Simulation summary

cubic PbS (110)/cubic InP (110) junction, fit 2 / r2SCAN+rVV10 with HSE06 band edges / valence band lineup (PbS measured from InP) 0.312 eV / conduction band lineup (PbS measured from InP) -0.627 eV
cubic Mo (110) deposited on orthorhombic Sr2Ta2O7 (010) / r2SCAN+rVV10 with HSE06 band edges (remark: this method failed a lab check: a barrier's change between two metals on one substrate) / E_c − E_F at the interface -0.0701 eV / E_F − E_v at the interface 4.43 eV
GaAsSb (Sb fraction 0.6875)/InAlAs (In fraction 0.25) heterostructure, coherently strained to (001)-oriented In0.25Ga0.75As / HSE06+SOC / conduction band lineup (In0.25Al0.75As measured from GaAs0.3125Sb0.6875) 0.0700 eV / valence band lineup (GaAs0.3125Sb0.6875 measured from In0.25Al0.75As) 1.13 eV / calculated band gap E_g of GaAs0.3125Sb0.6875 0.727 eV / calculated band gap E_g of In0.25Al0.75As 1.93 eV
1L-PtS2/1L-MoTe2 / r2SCAN+rVV10 / E_bind 16.1 meV Å⁻² / vdW gap width 3.59 Å / interface dipole energy 0.194 eV
TiO2 (110) [P4_2/mnm] covered by tetragonal Ta3B2 (100) / r2SCAN+rVV10 / d_min (film–substrate) 1.46 Å / interface dipole potential -0.980 eV
GaAsSb (Sb fraction 0.3125)/AlGaAs (Al fraction 0.875) heterostructure, coherently strained to (001)-oriented AlAs / HSE06+SOC / conduction band lineup (Al0.875Ga0.125As measured from GaAs0.6875Sb0.3125) 0.102 eV / valence band lineup (GaAs0.6875Sb0.3125 measured from Al0.875Ga0.125As) 0.981 eV / calculated band gap E_g of GaAs0.6875Sb0.3125 0.900 eV / calculated band gap E_g of Al0.875Ga0.125As 1.98 eV
tetragonal HfO2 (001) covered by hexagonal BN (0001) / r2SCAN+rVV10 / work of separation 0.328 J m⁻² / d_min (film–substrate) 2.77 Å / interface dipole potential -0.0758 eV
Hf1 Ir1 Sc1 Zn1 [#216] / r2SCAN meta-GGA / B_0 150 GPa
cubic ZnS (110) covered by trigonal NiTe2 (0001), fit 3 / r2SCAN+rVV10 / d_min (film–substrate) 2.98 Å / interface dipole potential -0.217 eV
cubic CaS (100) covered by hexagonal Cr2AlC (0001) / r2SCAN+rVV10 (remark: this method failed a lab check: work of separation) / work of separation 1.56 J m⁻²
cubic RbF (100)/tetragonal Pb2ZrTiO6 (110) [perovskite (100)] junction / r2SCAN+rVV10 with HSE06 band edges / valence band lineup (RbF measured from Pb2ZrTiO6) -3.48 eV
Ir (001)/TiO2-terminated cubic perovskite-type BaTiO3 (001) interface / r2SCAN+rVV10 with HSE06 band edges / E_c − E_F at the interface 0.393 eV
cubic ZnAl2O4 (110) covered by cubic Fe (110), fit 2 / r2SCAN+rVV10 / d_min (film–substrate) 1.96 Å / interface dipole potential 0.174 eV
Fm-3m Ni(100) on Pm-3m TbMg(100) / r2SCAN+rVV10 / work of separation 3.67 J m⁻² / d_min (film–substrate) 2.50 Å / work function difference (Ni minus TbMg) 2.19 eV
olivine cadmium orthogermanate (201) surface / r2SCAN meta-GGA / E_surf 1.00 J m⁻²
tetragonal SnO2 (110)/rhombohedral MgCN2 (01-12) junction / r2SCAN+rVV10 with HSE06 band edges / valence band lineup (SnO2 measured from MgCN2) -2.10 eV / conduction band lineup (SnO2 measured from MgCN2) -4.27 eV
cubic Ir (100) deposited on tetragonal LaOCl (001) / r2SCAN+rVV10 with HSE06 band edges (remark: this method failed a lab check: a barrier's change between two metals on one substrate) / E_c − E_F at the interface 2.28 eV / E_F − E_v at the interface 3.32 eV
hexagonal Hf2S (10-10) covered by cubic Yb (111), fit 2 / r2SCAN+rVV10 / work of separation 1.84 J m⁻² / d_min (film–substrate) 2.72 Å / work function difference (Yb minus Hf2S) -1.51 eV
Cr4 Mn3 S8 Sb1 Zn2 [#157] / r2SCAN meta-GGA / mass density 4.71 g cm⁻³ / energy above the lowest-energy combination of other phases 186 meV/atom / cohesive energy 3.65 eV/atom / N(E_F) 0.29 per eV per atom
tetragonal GeO2 (100) covered by tetragonal In (101) / r2SCAN+rVV10 (remark: this method failed a lab check: work of separation) / work of separation 0.562 J m⁻²
cubic BaF2 (110)/cubic La2Zr2O7 (110) junction / r2SCAN+rVV10 with HSE06 band edges / valence band lineup (BaF2 measured from La2Zr2O7) -2.49 eV / conduction band lineup (BaF2 measured from La2Zr2O7) 0.794 eV
Co3 Cu1 Si8 [#221] / r2SCAN meta-GGA / mass density 5.03 g cm⁻³ / energy above the lowest-energy combination of other phases 12 meV/atom / cohesive energy 4.92 eV/atom / N(E_F) 0.17 per eV per atom
tetragonal AgAlSe2 (101) covered by cubic KCl (100) / r2SCAN+rVV10 / work of separation 0.341 J m⁻² / d_min (film–substrate) 2.26 Å / interface dipole potential -1.43 eV
P42/mnm RuO2(110) on I41/amd ZrSiO4(100) / r2SCAN+rVV10 (remark: this method failed a lab check: work of separation) / work of separation 0.856 J m⁻²
hexagonal ZrTe (11-20) covered by cubic Mo (111) / r2SCAN+rVV10 / work of separation 2.72 J m⁻² / d_min (film–substrate) 2.63 Å / work function difference (Mo minus ZrTe) 0.296 eV
Al1 Ta1 V2 [#225] / r2SCAN meta-GGA / maximum on-site magnetic moment 2.08 μB / saturation magnetic polarisation J_s 0.00 T / ferromagnetic stabilization energy relative to the lowest competing magnetic order -379 meV per magnetic atom
cubic CsBr (110) covered by cubic Au (111) / r2SCAN+rVV10 (remark: this method failed a lab check: work of separation) / work of separation 0.454 J m⁻²
TaN (10-11) [P-62m] deposited on cubic BN (110) / r2SCAN+rVV10 with HSE06 band edges (remark: this method failed a lab check: a barrier's change between two metals on one substrate) / E_c − E_F at the interface 3.25 eV / E_F − E_v at the interface 2.54 eV
1L-SiH/1L-BiTeBr / r2SCAN+rVV10 / E_bind 6.95 meV Å⁻² / vdW gap width 2.71 Å
trigonal HfSe2 (0001)/tetragonal TeO2 (101) junction, fit 2 / r2SCAN+rVV10 with HSE06 band edges / valence band lineup (HfSe2 measured from TeO2) 1.08 eV / conduction band lineup (HfSe2 measured from TeO2) -2.05 eV
Pnma Li3PO4(100) on Pna21 MgSiN2(120) / r2SCAN+rVV10 / work of separation 2.05 J m⁻² / d_min (film–substrate) 1.83 Å / interface dipole potential -2.03 eV
hexagonal CuAlO2 (10-10) covered by cubic GaP (110) / r2SCAN+rVV10 / work of separation 0.748 J m⁻² / d_min (film–substrate) 2.03 Å / interface dipole potential 0.439 eV